Simulation summary

Formula & System & Functional & Remark & Vertical level above valence band of 4H-SiC (charge +2 to +1) [eV] & Relaxation energy after the vertical transition (charge +2 to +1) [eV] & Mass-weighted displacement ΔQ between the charge states (+2/+1) [amu^½ Å] \\
\hline
O vacancy near the interface of SiO$_{2}$ on the polar faces of 4H-SiC & 5.3 Å into amorphous SiO$_{2}$ from interface 2 (C face, (000$\bar{1}$), of 4H-SiC), site bonded to 2 Si & HSE06 hybrid DFT & one site in one model; a metastable level; this method missed its lab check & 3.34 & 2.23 & 3.1 \\